{"compound": "K3InBi2", "space_group": "Ibam", "method": "r²SCAN+rVV10 shifted to the HSE06 gap", "calculated onset above band gap [eV]": 0.07, "onset of direct absorption at 10 per μm [eV]": 1.39, "direct absorption at 589 nm [per μm]": 28, "efficiency of an ideal solar cell 0.5 μm thick by direct absorption [%]": 23.0}
{"compound": "Ba2MgUO6", "space_group": "Fm-3m", "method": "r2SCAN", "distance to the next conduction band [eV]": 0.83, "hole mass [m_e]": 4.8, "hole density of states mass [m_e]": 20, "effective density of valence states at 300 K [per cm³]": 2.2e+21, "distance to the next valence band [eV]": 0.00}
{"compound": "Pt3CuB", "space_group": "No. 166", "method": "r2SCAN", "unscreened plasma energy of free electrons [eV]": 5.34, "lowest plasmon [eV]": 20.87, "plasmonic quality −ε1/ε2 at 633 nm": 0.49, "sunlight absorbed by an opaque piece [%]": 36, "daylight through a 10 nm film [%]": 29, "width of hyperbolic range [eV]": 0.00}
{"compound": "TlInCl4", "space_group": "No. 141", "method": "r²SCAN+rVV10", "field gradient Vzz (Cl) [×10²¹ V/m²]": 16.6, "field gradient's asymmetry (Cl)": 0.18, "quadrupole coupling size (Cl) [MHz]": 32.7, "highest NQR line (Cl) [MHz]": 16.4}
{"compound": "La3Au8Sn3", "space_group": "No. 71", "method": "r2SCAN", "volume [Å³/atom]": 23}
{"compound": "CuMgSnS4", "space_group": "No. 74", "method": "r2SCAN", "calculated band gap with spin-orbit coupling [eV]": 0.00}
{"compound": "ordered Hf2In0.5Al0.5", "space_group": "No. 12", "method": "r2SCAN", "mean interband ε2 from 800 to 2500 nm": 33}
{"compound": "YRh2Al9", "space_group": "No. 141", "method": "r2SCAN", "shear modulus [GPa]": 50.3, "Young's modulus [GPa]": 132, "Poisson ratio": 0.31, "density [g/cm³]": 4.57, "hydrostatic bulk modulus [GPa]": 119, "universal anisotropy index": 0.08}
{"compound": "HfOS", "space_group": "P213", "method": "HSE06", "calculated least direct gap [eV]": 4.78, "calculated band gap with spin-orbit coupling [eV]": 3.89, "calculated least direct gap with spin-orbit coupling [eV]": 4.70}
{"compound": "La3Pt4", "space_group": "No. 148", "method": "r2SCAN", "states at the Fermi level [per eV per atom]": 0.46}
{"compound": "Na5VCl8", "space_group": "No. 65", "method": "r²SCAN+U+rVV10", "site moments (V) [μB]": 1.77}
{"compound": "Bi2OS2", "space_group": "Cmc21", "method": "r²SCAN shifted to the HSE06 gap", "refractive index at 589 nm (along a)": 3.78, "refractive index at 589 nm (along b)": 3.66, "refractive index at 589 nm (along c)": 3.34}
{"compound": "LiMgSeI", "space_group": "No. 160", "method": "r²SCAN+rVV10 shifted to the HSE06 gap", "onset of direct absorption at 1 per μm [eV]": 4.05, "calculated onset above band gap [eV]": 0.03, "onset of direct absorption at 10 per μm [eV]": 4.86, "direct absorption at 589 nm [per μm]": 0.00, "efficiency of an ideal solar cell 0.5 μm thick by direct absorption [%]": 0.0}
{"compound": "C6H6CuN8O4", "space_group": "P21/c", "method": "r²SCAN+rVV10", "other spins edge below the valence band top [eV]": 0.55, "other spins edge above the conduction band bottom [eV]": 1.55}
{"compound": "CaRh2Zn2B", "space_group": "No. 123", "method": "r2SCAN", "bulk modulus [GPa]": 124}
{"compound": "OsCl2F2", "space_group": "No. 65", "method": "r²SCAN+rVV10", "volume [Å³/atom]": 17}